Simulation summary

Bi2WO4(TeO3)2 [C2/c], Bi vacancy (V_Bi), defect formation energy minimized over growth conditions by r²SCAN+rVV10 with HSE06 band edges (remark: further charges may be stable) => formation energy with Fermi level in mid gap 2.05 eV